Simulation summary

BaAu2GeS4 in C2221 by DFT (r2SCAN) -> m*_DOS (electrons) 0.37 m₀, effective density of states for electrons at T = 300 K 5.6e+18 cm^-3, energy of the next conduction band above the lowest one 0.81 eV, effective mass of holes 0.56 m₀, density-of-states mass m_d* for holes 0.57 m₀, effective DOS N_v (T = 300 K) 1.1e+19 cm^-3
triclinic Ag4Hg3Sn2Se9 in P1 by r2SCAN+rVV10 -> m*_DOS (electrons) 0.15 m₀, effective density of states for electrons at T = 300 K 1.4e+18 cm^-3, energy of the next conduction band above the lowest one 0.91 eV, effective mass of holes 1.0 m₀, density-of-states mass m_d* for holes 1.6 m₀, effective DOS N_v (T = 300 K) 5.3e+19 cm^-3
orthorhombic LiMn(HPO4)2 in P21212 by r2SCAN+U -> m*_DOS (electrons) 4.1 m₀, effective density of states for electrons at T = 300 K 2.1e+20 cm^-3, splitting between the lowest CB and the next like-spin CB 0.00 eV, E_CBM(opposite spin) − E_CBM 2.22 eV, effective mass of holes 2.1 m₀, density-of-states mass m_d* for holes 1.5 m₀
CsAgRhF6 in P312 by DFT (r2SCAN) -> m*_DOS (electrons) 15 m₀, effective density of states for electrons at T = 300 K 1.4e+21 cm^-3, splitting between the lowest CB and the next like-spin CB 2.35 eV, effective mass of holes 22 m₀, density-of-states mass m_d* for holes 15 m₀, effective DOS N_v (T = 300 K) 1.4e+21 cm^-3
triclinic KFeH4P4O14 in P-1 by r2SCAN+U+rVV10 -> m*_DOS (electrons) 26 m₀, effective density of states for electrons at T = 300 K 3.3e+21 cm^-3, splitting between the lowest CB and the next like-spin CB 0.03 eV, effective mass of holes 39 m₀, in-plane hole effective mass m*_h,∥ 48 m₀, density-of-states mass m_d* for holes 12 m₀
monoclinic Tl2BaNb2O7 in C2/m by r2SCAN+rVV10 -> m*_DOS (electrons) 1.5 m₀, effective density of states for electrons at T = 300 K 4.8e+19 cm^-3, energy of the next conduction band above the lowest one 0.07 eV, effective mass of holes 1.1 m₀, density-of-states mass m_d* for holes 1.9 m₀, effective DOS N_v (T = 300 K) 6.5e+19 cm^-3
monoclinic CsSrCrO4 in P21/m by r2SCAN+U -> m*_DOS (electrons) 3.2 m₀, effective density of states for electrons at T = 300 K 1.4e+20 cm^-3, splitting between the lowest CB and the next like-spin CB 0.14 eV, E_CBM(opposite spin) − E_CBM 0.80 eV, effective mass of holes 8.4 m₀, density-of-states mass m_d* for holes 5.3 m₀
monoclinic C14H12Cl2CuN4S2 in P21 by r2SCAN+rVV10 -> m*_DOS (electrons) 15 m₀, effective density of states for electrons at T = 300 K 1.5e+21 cm^-3, splitting between the lowest CB and the next like-spin CB 2.41 eV, effective mass of holes 7.9 m₀, density-of-states mass m_d* for holes 10 m₀, effective DOS N_v (T = 300 K) 8.2e+20 cm^-3